DFT results

| Crystal | Space group | System | Functional | Remark | Result |
|---|---|---|---|---|---|
| beta-Si3N4 | - | Al_Si-C_N pair, charge 0, on the N site with 3 Si at 1.73 Å, atom: N with 2 Si at 1.66 to 1.68 Å and 1 Al at 1.82 Å, 1.8 Å from the defect | DFT-r2SCAN | - | N Bader charge q (ground state) -2.31 e; Δq_Bader(N) relative to the pristine bulk 0.00 e |
| α-cristobalite SiO2(101) slab with single (Q3) silanols at a coverage of 4.9 nm⁻² | - | N atom (in a molecule with no bond to the surface; bonded to 2 C and Hf; accepting an H bond from O; one of 4 alike) of intact adsorbed Hf(NEt2)4, adsorption density 0.61 nm⁻² | r²SCAN on r²SCAN+rVV10 geometries | at best metastable, as a reacted form is lower | ground-state QTAIM charge of N -1.32 e; Bader charge on core-ionised N, counting the hole's positive charge -1.20 e; Bader electrons gained by the adsorbate upon core-hole creation (overestimates the charge transfer) 0.06; CLS_max − CLS_min for N 1s over like atoms (initial state) 0.48 eV |
| AlN (aluminum nitride) | - | Hg_Al, charge state -1 | DFT-r2SCAN | - | mean Bader charge per atom for 4 N atoms lying 2.2 Å from the defect center -2.13 e; mean Bader charge per atom for 9 Al atoms lying 3.1 Å from the defect center 2.40 e; N Bader charge (one atom, 3.2 Å from the defect center) -2.39 e; Al Bader charge (one atom, 3.2 Å from the defect center) 2.40 e |
| wurtzite GaN | P63mc | Si on Ga's site next to interstitial H, charge 0, atom: N with 1 Si at 1.93 Å and 3 Ga at 2.00 Å, 1.9 Å from the defect | DFT-r2SCAN | - | N Bader charge q (ground state) -1.77 e; Δq_Bader(N) relative to the pristine bulk -0.16 e |